Computed values

transition-state theory on optB88-vdW//r²SCAN+rVV10 gives the reaction [C4H9S]* + HfCpCl3 → Cl* + [C4H9S]Hf(C5H5)Cl2 (HfCpCl3 = trichloro(cyclopentadienyl)hafnium) at a full inhibitor layer of butanethiol (bound by BuSH + OH* → C4H9S* + H2O; 3.3 per nm²), less one molecule per cell, on amorphous HfO2 with 6.7 OH per nm² (1.19 nm² cell, gas at 10 Pa) (remark: not checked against measurements; an unconfirmed saddle; one patch of a glass that a learned potential made; with estimated vibrations) a log10(k/s⁻¹) from the adsorbed state at 250 °C of -1.3.